| crystal | symmetry | system | method | remark | result |
|---|---|---|---|---|---|
| Li4Ca3Si2N6 | C2/m | O substituting for N (4-fold site), 1 in 12 | hybrid DFT (HSE06) | - | calculated max. energy gap near E_F 3.374 eV; calculated highest occupied to lowest unoccupied eigenvalue gap 0.000 eV |
| LaCoGe3 | I4mm | Ga substituting for Ge (5-fold site), 1 in 15 | DFT (r2SCAN) | - | DOS near E_F (about ±0.4 eV) 0.368 states/eV per atom |
| (010)-oriented UReB4 surface | Cmmm | 4.6 Å film | rVV10+SOC | doubtful: it includes the strain energy of another functional's geometry | surface energy σ 2.95 J m-2 |
| AuZn5 | P-62m | Al substituting for Zn (next to 3 Au and 9 Zn), 20% Al | DFT (PBEsol) | - | DOS near E_F (about ±0.4 eV) 0.186 states/eV per atom |
| (001)-oriented LaZr8 surface | I4/mmm | 4.5 Å film | r²SCAN+SOC | doubtful | DOS near E_F (about ±0.2 eV) 1.099 states/eV per atom |
| NaBaScSi2O7 | P2_1/m | - | revPBE0 | - | calculated max. energy gap near E_F 7.208 eV; calculated highest occupied to lowest unoccupied eigenvalue gap 7.208 eV |
| CaScCuSe3 | Cmcm | - | hybrid DFT (HSE06) | - | calculated max. energy gap near E_F 1.504 eV; calculated highest occupied to lowest unoccupied eigenvalue gap 1.504 eV |
| (010)-oriented wolframite-type GaNbO4 surface | - | 16.7 Å film | DFT (PBEsol) | - | VBM depth below vacuum 7.43 eV |